Computed values

compound	symmetry	case	method	result	measured
TaMo₃Ga₂C₂ (0001) surface	P3m1	-	r2SCAN meta-GGA	surface energy 2.35 J/m²	-
Al₂SiTe	I4̄2d	-	strained cells' stresses (r2SCAN)	longitudinal modulus, as AMSET was given it 103 GPa	-
Cu₂CdSiS₄	Pmn2₁	-	r2SCAN meta-GGA	density 4.30 g/cm³; energy above competing phases -17 meV/atom; cohesive energy 3.81 eV/atom	density = 4.27 g/cm³ (orthorhombic, X-ray density)
K₂TiF₆ (potassium hexafluorotitanate(IV))	P3̄m1	(0001) slab	r2SCAN+U+rVV10	ionization energy 8.47 eV	-